DFT results

At the rVV10 level, an As-on-Se substitution (As_Se) (site 1 of 5) in Pt₄SSe₅Te₂ in P3m1, No. 156 (1 in every 15 substituted) shows a substitution energy E_sub of 0.12 eV.

At the HSE06 hybrid DFT level, Au substituting for Ag (site 3 of 3) in Ca2Ag4ZnAl3 in P-4m2 (1 in 16) shows a substitution energy E_sub of -1.08 eV.

At the SevenNet-0 (machine-learned potential) level, a Zn-on-Al substitution (Zn_Al) in La₅Pd₂Al in Fmmm, No. 69 (1 in every 4 substituted) shows a substitution energy E_sub of 0.31 eV.

According to HSE06 hybrid DFT, Cr substituting for Mo in MoCuAl4 in P4/mmm (1 in 4) has a substitution energy E_sub of -0.24 eV.

At the DFT (PBEsol) level, an Au-on-Pd substitution (Au_Pd) in CoPdZn₆ in P4/mmm, No. 123 (1 in every 4 substituted) shows a substitution energy E_sub of 0.89 eV.

At the r2SCAN-L level, a Se-on-S substitution (Se_S) in a sheet of CoTeS (1 in every 12 substituted) (remark: doubtful: it includes the strain energy of another functional's geometry) shows a substitution energy E_sub of 0.08 eV.

At the vdW-DF2 level, a Na-on-Ta substitution (Na_Ta) in B-Ta₂O₅ (1 in every 8 substituted) (remark: doubtful: it includes the strain energy of another functional's geometry) shows a substitution energy E_sub of 11.74 eV.

At the r2SCAN+SOC level, Ta substituting for Ca in CaIrAl4Si2 in P4/mmm (1 in 4) shows a substitution energy E_sub of 4.46 eV.

At the r2SCAN+rVV10 level, In substituting for Sn (site 4 of 5) in Sn5S4Se6 in P3m1 (1 in 15) shows a substitution energy E_sub of 0.45 eV.

According to DFT (PBEsol), a Ga-on-As substitution (Ga_As) in Zr₆FeAs₂ in P31m, No. 157 (1 in every 6 substituted) has a substitution energy E_sub of 1.59 eV.

According to r2SCAN meta-GGA, a Mg-on-In substitution (Mg_In) (next to 1 Al, 5 In and 8 Pd) in Pd₄In₃Al in P4/mmm, No. 123 (1 in every 12 substituted) has a substitution energy E_sub of -0.60 eV.

At the vdW-DF2 level, a Ru-on-Ir substitution (Ru_Ir) in TiTaIr₂Co₄ in P4mm, No. 99 (1 in every 8 substituted) (remark: doubtful: it includes the strain energy of another functional's geometry) shows a substitution energy E_sub of 0.62 eV.